{"compound": "Nb2ZnC", "space_group": "P6_3/mmc, #194", "method": "PBEsol+DMFT", "calculated electronic band gap [eV]": 0.0}
{"compound": "V5Si", "space_group": "Cmmm, #65", "method": "HISS", "calculated electronic band gap [eV]": 0.0}
{"compound": "Na2LaScSeS3", "space_group": "Pm, #6", "system": "(010) plane strained biaxially by +2%, remaining dimensions unchanged", "method": "WC", "calculated electronic band gap [eV]": 1.8}
{"compound": "RbInSbH", "space_group": "P3m1, #156", "method": "HSEsol", "calculated electronic band gap [eV]": 1.2}
{"compound": "HgSiSbH", "space_group": "P3m1, #156", "method": "rev-vdW-DF2", "calculated electronic band gap [eV]": 1.4}
{"compound": "AgIn2AsSe2", "space_group": "I-4m2, #119", "system": "in the unit cell of AgIn2PSe2", "method": "DFT-PBEsol", "calculated electronic band gap [eV]": 0.0}
{"compound": "AuAgF6", "space_group": "R-3", "method": "WC", "remark": "doubtful: it relaxed to a cell whose proportions differ from the given one's by over 8%", "calculated electronic band gap [eV]": 0.5}
{"compound": "MgCd2Zn2Se5", "space_group": "Imm2, #44", "method": "DFT-HSE06", "calculated electronic band gap [eV]": 2.1}
{"compound": "TaNbN2", "space_group": "Amm2, #38", "method": "DFT-HSE06", "calculated electronic band gap [eV]": 0.0}
{"compound": "Si3GeSn2", "space_group": "I-4m2, #119", "system": "+2% (001) biaxial strain", "method": "r2SCANh", "calculated electronic band gap [eV]": 0.6}
{"compound": "Mg2PbS3", "space_group": "P-3m1, #164", "system": "+1% (0001) biaxial strain", "method": "M05", "calculated electronic band gap [eV]": 2.6}
{"compound": "Mg3Hf2TiIr3Ga3", "space_group": "Imm2", "method": "MS2", "calculated electronic band gap [eV]": 1.1}
{"compound": "zincblende indium(III) nitride", "system": "uniaxially strained by -1% along [110]", "measured": "unstrained InN (zincblende, F-43m): band gap 0.61 eV (direct)", "method": "DFT-HSE06", "calculated electronic band gap [eV]": 0.5}
{"compound": "GeSi6C7", "space_group": "R3m, #160", "method": "GFN1-xTB (tight binding)", "calculated electronic band gap [eV]": 2.2}
{"compound": "InAl2P2Sb", "space_group": "I-4m2, #119", "method": "r2SCAN+rVV10", "calculated electronic band gap [eV]": 1.2}
{"compound": "ZrTiGeS6", "space_group": "P3m1, #156", "method": "r2SCAN+D3(BJ)", "calculated electronic band gap [eV]": 0.4}
{"compound": "AgAuGa2Se4", "space_group": "I-4", "method": "DFT (LDA)", "calculated electronic band gap [eV]": 0.0}
{"compound": "Sc2O2Se", "space_group": "P-3m1, #164", "system": "uniaxially strained by -3% along [0001]", "method": "LC-ωPBE", "calculated electronic band gap [eV]": 7.4}
{"compound": "WSnO4", "space_group": "Pnna, #52", "system": "(100) plane strained biaxially by +2.25%, remaining dimensions unchanged", "measured": "unstrained WSnO4 (α (orthorhombic), Pnna): band gap 1.7 eV (indirect, approximate)", "method": "r2SCAN+SOC", "calculated electronic band gap [eV]": 1.7}
{"compound": "Ba3Hg2Cd2As4", "space_group": "P-3m1", "method": "DFT-HSE06", "calculated electronic band gap [eV]": 0.0}
{"compound": "Ge2SSe3", "space_group": "Cm", "system": "-3.6% biaxial strain in the (001) plane, other dimensions held", "method": "GW (G0W0@r2SCAN)", "calculated electronic band gap [eV]": 2.4}
{"compound": "AuSn", "space_group": "P2/m, #10", "measured": "AuSn (B8_1, P63/mmc): band gap 0 eV (a metal, no gap)", "method": "HISS", "calculated electronic band gap [eV]": 0.0}
{"compound": "BaMgSbH", "space_group": "P3m1, #156", "method": "DD-r2SCANH", "calculated electronic band gap [eV]": 2.6}
{"compound": "HfSnO4", "space_group": "I-4m2, #119", "method": "M11", "calculated electronic band gap [eV]": 10.7}